DFT results

formula & system & theory & remark & algebraically smallest eigenvalue of P$_{ij}$, the elastic dipole tensor, in the -1 charge state with E$_{F}$ at the valence-band edge (positive if the crystal expands) [eV] & intermediate principal double-force moment of the defect (elastic dipole, positive = expansive), charge -1, Fermi level at the top of the valence band [eV] & highest elastic dipole principal value for the defect with charge -1, Fermi level at the top of the valence band (expansion positive) [eV] \\
\hline
diamond (carbon) & nitrogen–vacancy centre ($\mathrm{V_{C}}$–$\mathrm{N_{C}}$), at the lowest point of the migration energy curve & HSE & a rival form or path lies close; the same calculation in r2SCAN missed its lab check & -4.4 & -4.4 & 8.2 \\